Computed values

With r2SCAN+U+rVV10, we obtain for ZnMnF4 (zinc manganese fluoride) (space group I41md) a net magnetic moment of 0.00 μB per atom.
With r2SCAN, we obtain for wurtzite ZnSe (space group P63mc) a net magnetic moment of 0.00 μB per atom.
Calculations on Tl2OsBr6 (thallium osmium bromide) (space group I4/m) with r2SCAN yield a net magnetic moment of 0.00 μB per atom.
Calculations on Dy2SiTe (space group R-3m) with PBE (remark: 4f moments left out) yield a net magnetic moment of 0.00 μB per atom.
Calculations on Al2TeS2 (space group Cmc21) with HSEsol yield a net magnetic moment of 0.00 μB per atom.
Calculations on YIr2B2 (yttrium iridium boride) (space group Fddd) with r2SCAN yield a net magnetic moment of 0.00 μB per atom.
With r2SCAN+rVV10, we obtain for GeNbO4 (space group I41/a) a net magnetic moment of 0.00 μB per atom.
Calculations on Sr2CrVO6 (space group Fm-3m) with r2SCAN yield a net magnetic moment of 0.00 μB per atom.
With PBE, we obtain for Sc2ZrO4S (space group P63/mmc) a net magnetic moment of 0.00 μB per atom.
With PBE0, we obtain for RbAlW2O8 (rubidium aluminum tungsten oxide) (space group P-3m1) a net magnetic moment of 0.00 μB per atom.
Calculations on Sr3Ga2P4 (strontium gallium phosphide) (space group C2/c) with r2SCAN yield a net magnetic moment of 0.00 μB per atom.
Calculations on Mg2CuO2Cl2 (space group I4/mmm) with r2SCAN+rVV10 yield a net magnetic moment of 0.00 μB per atom.
Calculations on NaBa4Sb3O12 (space group Im-3m) with HSE06 yield a net magnetic moment of 0.00 μB per atom.
With r2SCAN+rVV10, we obtain for tetragonal BiOI (space group P4/nmm) a net magnetic moment of 0.00 μB per atom.
With HSE06, we obtain for ScGaTa2O8 (scandium gallium tantalum oxide) (space group P-4m2) a net magnetic moment of 0.00 μB per atom.
Calculations on Gd2ReB6 (space group Pmma) with PBE yield a net magnetic moment of 1.50 μB per atom.